Simulation summary

MACE-MPA-0 (machine-learned potential) predicts that ScLuS3 [R-3c] (remark: without LO-TO splitting) has a highest-frequency Γ mode without LO–TO splitting of 349 cm-1.